DFT results

* AlN2W (space group P3m1): HISS+SOC mean atomic volume 11 Å^3/atom
* CaLaSi2 (space group Amm2): HSE06 mean atomic volume 25 Å^3/atom
* AgAl4Ni (space group P4/mmm): HSE06 mean atomic volume 17 Å^3/atom
* GaSb3Se3Te3 (space group Pm): LDA mean atomic volume 27 Å^3/atom
* Ba4C2CuLiO10 (space group I-42m), ε_[100] = +0.75%, uniaxial: HSE06 mean atomic volume 14 Å^3/atom
* Ge2NiPtSi2 (space group R-3m), ε_[0001] = +2.4%, uniaxial: r²SCAN mean atomic volume 16 Å^3/atom
* CrV4 (space group R-3m), at 12 GPa: r²SCAN mean atomic volume 12 Å^3/atom
* ordered Hf0.5Ti0.5Zn2Al (space group P-6m2): r²SCAN mean atomic volume 16 Å^3/atom